DFT results

compound  symmetry  system  theory  remark  result
CdBr2  C2/m  -  rVV10  doubtful: it relaxed to a cell whose proportions differ from the given one's by over 8%  volume per atom 29 A^3/atom
K₂BaMo₂O₈  R-3m  Nb_Mo center, sublattice concentration 1/4  DD-RSH-CAM  -  calculated widest DOS gap near the Fermi level E_F 3.468 eV; total spin moment m_s of the cell 1 Bohr magnetons; maximum atom-resolved spin moment 0.399 Bohr magnetons
Hf2Zn3Al3  Pmmm  Ga substituting for Zn (next to 4 Al, 4 Hf and 4 Zn), 1 in 12  HSE  -  average DOS within approximately ±0.4 eV of the Fermi level 0.236 states/eV per atom
ScZr₄In  Cmmm  -  r²SCAN  -  unit-cell edge length a 4.454 Å; b-axis length 14.40 Å; lattice constant c 4.303 Å; density 6.312 g/cc; average nearest-neighbor distance ⟨d_NN⟩ 3.097 Å; minimum interatomic distance 3.097 Å
(0 0 1) Zr₂MoSi₆ surface  C222  t_film = 13.4 Å  PBEsol+DMFT  -  largest lasting magnetic moment of any d shell in the paramagnetic regime 0.095 Bohr magnetons; largest unscreened (instantaneous) d-shell local moment 1.731 Bohr magnetons; quasiparticle mass renormalisation 1.024
ZrWO₄  I4₁/amd  -  PET-OMAD-S (machine-learned potential)  without LO-TO splitting  highest Γ-point phonon frequency 619 cm-1
Ba₇Bi₃O₂  I4/mmm  Bᵢ⁰ center, 24-atom supercell, elemental reference states  r²SCAN  -  formation energy E_f 1.9 eV
RuCo3Ni3Zn  Fmm2  -  SCAN+rVV10  -  calculated band gap 0.0 eV